Computed values

SiO$_{2}$(101) (α-cristobalite, 4.9 single silanols/nm²), reaction O-H* + BCl3 + pyridine → O-BCl2* + pyridine·HCl (first ligand exchange), computational cell spanning 1.63 nm^2 by HSE06-D3(BJ)//r²SCAN+rVV10 with a ωB97M-V cluster correction (remark: r2SCAN+rVV10 missed its lab check on barriers; a higher saddle may lie on the way; the saddle covers only a later part of the step) -> forward energy barrier from the beginning of the minimum-energy path 0.16 eV, energy of the transition state with respect to the infinitely separated reactants -2.58 eV, overall energy barrier including desorption (largest rise from any state to a subsequent one) 1.65 eV
4H-SiC(0001), with one OH on each top Si atom, reaction O-H* + ZnEt2 → O-ZnEt* + C2H6 (first ligand exchange), computational cell spanning 0.98 nm^2 by rev-vdW-DF2//r²SCAN+rVV10 (remark: r2SCAN+rVV10 missed its lab check on barriers; on the hexagonally stacked one of this polytype's two terraces) -> E(TS) − E(adsorbed reactants) 0.61 eV, energy of the transition state with respect to the infinitely separated reactants 0.19 eV, backward activation energy from the adsorbed product complex 1.98 eV, overall energy barrier including desorption (largest rise from any state to a subsequent one) 0.61 eV
bare m-WO$_{3}$(001) surface, etch step ClF3(g) → ClF (on 1 O) + 2 F (each on 1 W) (ClF3 breaking its Cl-F bond), in-plane supercell area: 1.08 nm2 by HSE06-D3(BJ)//r²SCAN+rVV10 (remark: not checked against measurements; the saddle covers only part of the step; the saddle may be that of another motion) -> forward activation barrier starting from the adsorbed reactant 1.18 eV, E$_{TS}$ relative to the separated reactants 0.59 eV, backward reaction barrier 1.82 eV
pristine GaP(110), reaction GaCl3(g) → GaCl2* + Cl* (dissociative adsorption; GaCl2 goes to the P atom and Cl to the Ga atom) at two bonded surface atoms (bare Ga and bare P), computational cell spanning 1.25 nm^2 by RPBE//r²SCAN+rVV10 (remark: r2SCAN+rVV10 missed its lab check on barriers) -> E(TS) − E(adsorbed reactants) 0.61 eV, energy of the transition state with respect to the infinitely separated reactants -0.51 eV, ΔE‡_rev -0.08 eV, overall barrier height, max(E$_{j}$ − E$_{i}$) over all states i and later states j 0.69 eV
Si$_{42}$C$_{10}$O$_{64}$ model of amorphous silicon oxycarbide containing 9 at.% carbon and no hydrogen, reaction Si-C + CH3OH → Si-OCH3 + H-C of one molecule with one Si-C bond, at the bond with the lowest TS energy found by rev-vdW-DF2 on r²SCAN+rVV10 geometries (remark: barely checked against measurements; the glass is a bond-switching model; probably about 0.2 eV too low, to judge by coupled cluster on molecules) -> E$_{TS}$ − E(lowest state of the molecule beside the bond) 0.81 eV
fluorinated ZnO(0001) (wurtzite) with a bridging-F coverage of 5.6 nm⁻², etch step *ZnF + HF(g) → *ZnF-F + H (on 1 O), where F is shared with Zn and Zn (HF splitting its H-F bond), Zn site with starting neighbours O 1.93 Å, O 1.93 Å, O 1.94 Å, F 2.07 Å, cell area 1.08 nm² by r²SCAN+rVV10 (remark: not checked against measurements; a barrierless path may exist; the polar slab has an unscreened field) -> E(TS) − E(adsorbed reactants) 1.16 eV, E$_{TS}$ (relative to separated reactants) 0.14 eV, ΔE‡_rev 0.52 eV
(100) germanium with a 2×1 dimer reconstruction and every dimer atom singly H-terminated, etch step Br2(g) → Br (held as an anion, near the surface but with no covalent bond to it) + Br (on a further Ge and a further Ge), with the surface's Ge-Ge parted (the first reaction of Br2 near the Ge-Ge back bond of (*Ge)2GeBr2; once the site has reacted with 1 HBr), lateral cell size: 1.28 nm² by HSE06-D3(BJ)//r²SCAN+rVV10 (remark: r2SCAN+rVV10 missed its lab check on barriers; another bond may react more easily) -> E(TS) − E(adsorbed reactants) 0.54 eV, E$_{TS}$ (relative to separated reactants) 0.01 eV, ΔE‡_rev 0.84 eV, overall barrier height (largest energy of any state relative to any preceding state) 0.54 eV
α-AlF$_{3}$(01$\bar{1}$2) at its sixfold-coordinated site, ligand transfer F* + SiBr4 → Br* + SiFBr3, which hands Br to a top Al atom (originally bonded to 6 F), in-plane supercell area: 1.92 nm2 by RPBE//r²SCAN+rVV10 (remark: r2SCAN+rVV10 missed its lab check on barriers; the saddle may be that of another motion) -> activation energy referenced to the starting configuration of the path 0.84 eV, E$_{TS}$ relative to the separated reactants 1.23 eV, backward barrier from the adsorbed product state 0.62 eV
hydroxylated rutile SnO$_{2}$(110) with 4.7 on-top OH and 4.7 bridging OH per square nanometre, reaction O-InMe(dmp)* + H2O → O-In(OH)(dmp)* + CH4 (co-reactant's ligand exchange; following O-H* + InMe2(dmp) → O-InMe(dmp)* + CH4; the grafted In is bonded to two OH of the surface; dmp = 3-dimethylaminopropyl), 1.29 nm² simulation cell by HSE06-D3(BJ)//r²SCAN+rVV10 (remark: r2SCAN+rVV10 missed its lab check on barriers; a higher saddle may lie on the way; a lower path may exist; sensitive to the slab's thickness) -> surface reaction barrier from the adsorbed reactant, E$_{act}$ 1.68 eV, TS energy vs. separated reactants 0.98 eV, backward barrier from the adsorbed products 2.05 eV
H-covered Si(111) with one adatom bound to each topmost Si, etch step (*Si)3Si(OCH3) + H2O(g) → (*Si)2Si(OCH3)(OH) + *SiH (H2O breaking the Si-Si back bond), lateral cell size: 1.15 nm² by RPBE//r²SCAN+rVV10 (remark: r2SCAN+rVV10 missed its lab check on barriers) -> E(TS) − E(adsorbed reactants) 2.15 eV, E$_{TS}$ (relative to separated reactants) 2.12 eV, ΔE‡_rev 1.58 eV
fluorinated bixbyite In$_{2}$O$_{3}$(111) with 3.4 F/nm², ligand transfer F* + SnCl4 → Cl* + SnFCl3, which hands Cl to a top In atom (originally bonded to 3 O and 3 F), in-plane supercell area: 1.78 nm2 by rev-vdW-DF2//r²SCAN+rVV10 (remark: r2SCAN+rVV10 missed its lab check on barriers; a higher saddle may lie on the way; the barrier may be largely the molecule's release from another site; the reagent may bind far more strongly at the surface's O) -> forward activation barrier starting from the adsorbed reactant 1.26 eV, overall barrier including desorption (largest rise from any state to a later one) 1.40 eV
amorphous Si$_{3}$N$_{4}$ surface with 4.3 F/nm² and 4.3 NH/nm², etch step (*N)2(*NH)SiF + COF2(g) → (*N)2SiF2 + *NH(COF) (COF2 breaking the Si-N back bond (to *NH)), at the Si atom initially bonded to one F (1.59 Å) and three N (1.69, 1.80, 1.84 Å), 1.69 Å bond cleaved, 1.16 nm² surface cell by RPBE//r²SCAN+rVV10 (remark: r2SCAN+rVV10 missed its lab check on barriers; its edge-sharing tetrahedra may be unusually reactive; one patch of a glass that a learned potential made; one site of one small amorphous model; the path runs on past a lower adduct; the surface is metastable, as it has a lower form) -> E(TS) − E(adsorbed reactants) 2.23 eV, E$_{TS}$ (relative to separated reactants) 2.32 eV, reverse activation barrier measured from an intermediate state 0.92 eV, overall barrier height (largest energy of any state relative to any preceding state) 2.32 eV
bare β-Ga2O3(010), etch step (*F)(*O)2(*OH)GaF2 → the surface without it + GaF3(g) (GaF3 leaving; once the site has reacted with 3 HF), 1.37 nm² cell by r²SCAN+rVV10 (remark: not checked against measurements; it's only for a move to another site; the saddle may be that of another motion; the surface is metastable, as it has a lower form) -> kinetic barrier 1.99 eV, backward barrier from the surface-bound products 1.16 eV
clean (11$\bar{2}$0) surface of InN, reaction Ga(CH3)3(g) → Ga(CH3)2* + CH3* (dissociative adsorption; Ga(CH3)2 goes to the N atom and CH3 to the In atom) at two bonded surface atoms (bare In and bare N), 1.40 nm² simulation cell by RPBE//r²SCAN+rVV10 (remark: r2SCAN+rVV10 missed its lab check on barriers; a barrierless path may exist) -> surface reaction barrier from the adsorbed reactant, E$_{act}$ 0.07 eV, TS energy vs. separated reactants -0.28 eV, backward reaction barrier 0.50 eV
ScF$_{3}$(100) surface at its five-coordinated site, ligand transfer F* + AlCl(CH3)2 → Cl* + AlF(CH3)2, which hands Cl to a top Sc atom (originally bonded to 5 F; already with 1 Cl in place of as many F), in-plane supercell area: 1.62 nm2 by rev-vdW-DF2//r²SCAN+rVV10 (remark: r2SCAN+rVV10 missed its lab check on barriers; a higher saddle may lie on the way; a lower path may exist; other bonds change too; the saddle covers only part of the step; the saddle may be that of another motion) -> forward activation barrier starting from the adsorbed reactant 1.14 eV, E$_{TS}$ relative to the separated reactants -0.77 eV, backward barrier from the adsorbed product state 0.36 eV
bare (110)-oriented GaSb substrate, etch step *GaBr + HBr(g) → *GaBr-Br + H (on 1 Sb), where Br is shared with Ga (HBr splitting its H-Br bond; once the site has reacted with 1 HBr), lateral cell size: 1.58 nm² by HSE06-D3(BJ)//r²SCAN+rVV10 (remark: not checked against measurements; a barrierless path may exist; a higher saddle may lie on the way; the molecule first splits at other atoms; the saddle covers only a later part of the step) -> kinetic barrier from the starting point of the reaction pathway 1.04 eV, E$_{TS}$ (relative to separated reactants) -0.23 eV
bare InP(110), etch step *PH2 + *PH → *P + PH3(g) (PH3 forming from PH2 and a neighbouring PH; once the site has reacted with 3 HBr), 1.47 nm² cell by rev-vdW-DF2//r²SCAN+rVV10 (remark: not checked against measurements; a higher saddle may lie on the way; the initial surface may have a lower form; the reference surface relaxed to a lower form; the saddle covers only a later part of the step) -> ΔE‡ 0.83 eV
bare In0.5Ga0.5As(110), etch step *AsH + HF(g) → F (on 1 Ga) + *AsH-H (HF splitting its H-F bond; once the site has reacted with 1 HF), 1.46 nm² cell by RPBE//r²SCAN+rVV10 (remark: not checked against measurements; a lower path may exist; the alloy is an ordered stand-in) -> E(TS) − E(adsorbed reactants) 1.26 eV, E$_{TS}$ (relative to separated reactants) 0.67 eV, ΔE‡_rev 0.22 eV
TiSi$_{2}$O$_{6}$ in non-crystalline form, reaction Ti-O + NH3 → Ti-NH2 + H-O of one molecule with one Ti-O bond, reaction at Ti in 4-fold O coordination, cleaving a representative 1.79 Å bond to O that links 1 Si and 1 Ti at an angle of 129° by PBE0-D3(BJ) on r²SCAN+rVV10 geometries (remark: barely checked against measurements; a learned potential made the glass; other bonds change too; probably about 0.2 eV too low, to judge by coupled cluster on molecules; the search is unsure in glasses with a metal; includes the molecule's move from another atom, where it may react more easily; the attacked bond doesn't fully break) -> E$_{TS}$ − E(lowest state of the molecule beside the bond) 2.15 eV
(110) surface of ZnF$_{2}$, ligand transfer F* + B(CH3)3 → CH3* + BF(CH3)2, which hands CH3 to a top Zn atom (originally bonded to 5 F), in-plane supercell area: 1.65 nm2 by RPBE//r²SCAN+rVV10 (remark: r2SCAN+rVV10 missed its lab check on barriers) -> forward activation barrier starting from the adsorbed reactant 0.89 eV, E$_{TS}$ relative to the separated reactants 1.33 eV, backward barrier from the adsorbed product state 0.65 eV, overall barrier including desorption (largest rise from any state to a later one) 1.33 eV
clean (110) surface of InAs, reaction H2S(g) → SH* + H* (dissociative adsorption; SH goes to the In atom and H to the As atom) at two bonded surface atoms (bare In and bare As), 1.57 nm² simulation cell by r²SCAN+rVV10 (remark: this method missed its lab check on barriers) -> surface reaction barrier from the adsorbed reactant, E$_{act}$ 0.98 eV, TS energy vs. separated reactants 0.18 eV, backward reaction barrier 1.01 eV
organosilicate glass (SiCOH) with CH2 as a quarter of its bridges (modelled as Si32C16O48H32), reaction Si-O + CH3OH → Si-OCH3 + H-O of one molecule with one Si-O bond, at the bond with the lowest transition state found by r²SCAN+rVV10 (remark: barely checked against measurements; the glass is a bond-switching model; probably about 0.2 eV too low, to judge by coupled cluster on molecules) -> E$_{TS}$ − E(lowest state of the molecule beside the bond) 1.37 eV
Ir(111) with 0.25 ML O at fcc hollows, (2×2) cell, reaction Ru(EtCp)2 → Ru(EtCp)* + EtCp* (dissociative adsorption), 1.02 nm² simulation cell by r²SCAN+rVV10 (remark: this method missed its lab check on barriers; a higher saddle may lie on the way; a lower path may exist; the saddle covers only part of the step) -> surface reaction barrier from the adsorbed reactant, E$_{act}$ 1.02 eV, TS energy vs. separated reactants -0.68 eV, backward reaction barrier 0.75 eV, energetic span δE, max(E$_{j}$ − E$_{i}$) with state j after state i 1.02 eV
uncovered Pt(111) surface, reaction F* + SiMe3* → SiMe3F (ligand's removal by a reducing agent's fragment; following SiMe3F → SiMe3* + F*; the grafted Si is bonded to one Pt of the surface), 1.07 nm² simulation cell by rev-vdW-DF2//r²SCAN+rVV10 (remark: not checked against measurements; its electronic state is in doubt) -> forward reaction barrier, E$_{a}$,fwd 0.43 eV, backward barrier from the adsorbed products 1.36 eV, overall energy barrier including desorption (largest rise from any state to a later one) 0.43 eV